First-principles data

r2SCAN+SOC predicts that NdCsO₂ in R3̄m, rhombohedral has a highest spin moment of any atom of 2.657 μ_B and a maximum absolute local orbital moment of 0.567 μ_B.
SOGGA gives BiAlGaSb in Cc, monoclinic ([001], [010] shear strain component = +4.5%) (remark: without LO-TO splitting) a maximum zone-center phonon frequency (no LO-TO splitting) of 310 1/cm.
PET-MAD-S 1.6 (machine-learned potential) gives La4O4TeS in Cmmm (+0.8% biaxial strain in the (100) plane) a V/N of 21.3 A^3/atom.
DFT-PBEsol predicts that NiPt₂Ta in I4/mmm, tetragonal has a softest optical mode frequency at q = 0 (negative if unstable) of 121.1 1/cm, a ρab (phonon-limited, 300 K) of 10.37 uOhm cm, an e-ph resistivity at 300 K (I ∥ c) of 8.085 uOhm cm, a dimensionless electron–phonon coupling λel-ph of 0.169 and an electronic mean free path at T = 300 K of 14.11 nm.
DFT (r2SCAN) predicts that CuV in Cmmm, orthorhombic has a V/N of 12.5 A^3/atom.
optB88-vdW gives VTi₃C₂N₂ in Cmmm, orthorhombic an average DOS within approximately ±0.2 eV of the Fermi level of 0.462 states/eV per atom.
EAM (force field) predicts that Pd2Au in Immm has a V/N of 15.5 A^3/atom.
SevenNet-l3i5 (machine-learned potential) gives SrAl2Ga2S7 in P-1 an ω_max(Γ) of the simulation cell of 474.1 1/cm and an alloy formation enthalpy from the C2/c parent compounds SrGa₄S₇ and SrAl₄S₇ of 1.928 meV atom⁻¹.
DFT-PBEsol predicts that HgMg₂O₃ in I4/mmm, tetragonal has a calculated density of 7.152 g cm⁻³, a mean nearest-neighbour (NN) spacing of 2.115 Å, a length of lattice vector a of 3.192 Å, a c of 13.55 Å and an average nearest-neighbor distance at the 6-coordinate Hg site of 2.307 Å.
DFT (LDA) gives B₃As₂Sb in Imm2, orthorhombic (uniaxial strain ε = +3% along [010]) a strain energy Es of 10.75 meV atom⁻¹ and a σ (uniaxial, tension positive) of 7.657 GPa.
DFT (r2SCAN) predicts that Cd₄Sr in I4/mmm, tetragonal has an average DOS within approximately ±0.2 eV of the Fermi level of 0.505 states/eV per atom.
TM predicts that B₅P₃AsSb in R3m, rhombohedral (remark: doubtful: it includes the strain energy of another functional's geometry) has a heat of formation of -0.07 eV atom⁻¹.